DFT results

Formula; System; Method; Remark; Activation barrier relative to the adsorbed reactant [eV]
MoBr4(ads) → MoBr3(ads) + Br(ads) on Mo(110) at an O precoverage of 10.7 nm⁻²; 1.12 nm² cell; rev-vdW-DF2; "this method missed its lab check on clean surfaces' barriers; a bond is so stretched that an adsorbate may be little more than its pieces; the layer rearranges into a higher form than its reference, and a lower one may exist; it may split as it lands; the layer has a lower arrangement that the search missed"; 0.07
formation of HCOO* and H* from HCOOH* on the Ir(111) slab with EtCp preadsorbed at a surface density of 1.2 nm⁻²; 1.61 nm² cell; RPBE//rev-vdW-DF2; the reactant is unbound in this method, so this means little; 0.19
PF2* → PF* + F* on Rh(100); -; r2SCAN+rVV10//rev-vdW-DF2; the same calculation in rev-vdW-DF2 missed its lab check; 0.45
the reaction Ru(acac)2(CO)2* → Ru(acac)2(CO)* + CO* on Ru(0001) precovered with 5.7 NH per nm²; 1.59 nm² cell, acac: acetylacetonate; rev-vdW-DF2; this method missed its lab check on clean surfaces' barriers; 0.23
elementary step SiF3* → SiF2* + F* at the Co/Si-terminated (110) surface of CoSi2; -; optB88-vdW//rev-vdW-DF2; the same calculation in rev-vdW-DF2 missed its lab check; 0.52